| Compound | Method | Remark | Ea,fwd (from the adjacent pre-TS minimum) [eV] | Intrinsic reverse barrier from the local minimum adjoining the transition state on the product side [eV] |
|---|---|---|---|---|
| AlH(CH3)* dissociation into AlH* and CH3* on the RuAl(110) surface | non-spin-polarized r2SCAN+rVV10//rev-vdW-DF2 | the same calculation in rev-vdW-DF2 missed its lab check; these minima needn't be the lowest | 1.558 | 0.959 |
| the reaction CCCHCO* → CCHCC* + O* on Ir(100) | non-spin-polarized r2SCAN+rVV10//rev-vdW-DF2 | the same calculation in rev-vdW-DF2 missed its lab check; these minima needn't be the lowest | 0.801 | 0.725 |
| *CHCHCCHCCH + *O → *CHCCHCCHC + *OH on Rh(100) | non-spin-polarized r2SCAN+rVV10//rev-vdW-DF2 | the same calculation in rev-vdW-DF2 missed its lab check; these minima needn't be the lowest | 0.691 | 0.470 |
| H-transfer step from adsorbed COH to the Pt(111) surface, COH* → CO* + H* | non-spin-polarized r2SCAN+rVV10//rev-vdW-DF2 | the same calculation in rev-vdW-DF2 missed its lab check; these minima needn't be the lowest | 0.993 | 1.272 |
| reaction N2* → 2 N* on η2-CuAl(001) | non-spin-polarized r2SCAN+rVV10//rev-vdW-DF2 | the same calculation in rev-vdW-DF2 missed its lab check; these minima needn't be the lowest | 1.075 | 2.247 |